First-principles data

formula  space group  case  theory  remark  result
PdNiIn  P4/nmm  on the lattice of PdNiGe  SevenNet-l3i5 (machine-learned potential)  -  lowest optical phonon at the zone centre (negative if imaginary) 27.39 cm⁻¹
La₂AlGaO₆  R3̄  -  vdW-DF3-opt2  -  volume 11.4 Å³/atom
TiAl3-type VPt₃  -  +1.5% uniaxial strain along [110]  r2SCAN  -  mean transverse strain -0.387 %
In3AlP4  I-42m  -0.8% biaxial strain in the (100) plane  r2SCAN  -  energy relative to the unstrained cell 1.020 meV/atom; mean in-plane stress, positive in tension -0.849 GPa
Sn2GeSi  P-4m2  -1.5% biaxial strain in the (001) plane, other dimensions held  PBEsol  -  energy relative to the unstrained cell 5.585 meV/atom; mean in-plane stress, positive in tension -2.044 GPa
ZrTiSi4  Amm2  -  r2SCAN  -  calculated band gap 0.00 eV
AuGaTe₂  P1  -  r2SCAN  doubtful: it relaxed to a cell whose proportions differ from the given one's by over 8%  hole mass (harmonic mean over directions) 0.710 m_e; shear modulus (Hill average) 8.78 GPa; Young's modulus (Hill average) 22.36 GPa; Poisson's ratio (Hill average) 0.273; longitudinal speed of sound in a polycrystal 2.009 km/s; transverse speed of sound in a polycrystal 1.123 km/s
CdYSn₂  P4/mmm  -  LDA  -  energy of formation -0.53 eV/atom
LiAg4F5  I4/m  -  SCAN+rVV10  doubtful: it includes the strain energy of another functional's geometry  energy of formation -1.55 eV/atom
SiGe₃Te₄I₄  P1  -  BEEF-vdW  -  volume 41.6 Å³/atom
TiAu4Al3  P4/mmm  -  HSE06  -  bulk modulus 143 GPa
Y₄AgAl₃  Pmmm  -  HSE06  -  density of states within about 0.2 eV of the Fermi level 0.439 states/eV per atom
ZrTi₂Pt₃GeSi₂  Cm  -  r2SCAN  -  volume 17.8 Å³/atom
CuHg₂GaTeS₃  P1  -  PBEsol  -  bulk modulus 63 GPa
InGa₄AlP₆  P3m1  -  GFN1-xTB (tight binding)  -  lowest optical phonon at the zone centre (negative if imaginary) 38.91 cm⁻¹
NaLiPdF₆  P312  -  PBEsol  -  energy of formation -2.08 eV/atom